At the r²SCAN+rVV10 level, the (010) face of monoclinic AlSbI₆ [C2/m] shows a surface energy of 0.13 J/m².

At the HSEsol level, Al31Ge16BiTe16 [P2] shows a formation energy of -0.23 eV per atom.

At the DD-RSH-CAM with spin-orbit coupling level, orthorhombic MgTa₂N₄ [Cmcm] shows a theoretical band gap of 1.28 eV.

According to r²SCAN, orthorhombic Gd₃Si₂O₈Br [Pnma] has a magnetic moment of 0.00 μB per atom.